{"compound": "Ni2In", "space_group": "Cmcm", "system": "-1.5% uniaxial strain along [100]", "method": "r2SCAN meta-GGA", "a [Å]": 3.515, "unit cell dimension b [Å]": 11.67, "c [Å]": 3.950, "ρ [g/cc]": 9.515, "mean NN distance [Å]": 2.542, "minimum first-shell coordination distance d_min of Ni [Å]": 2.537}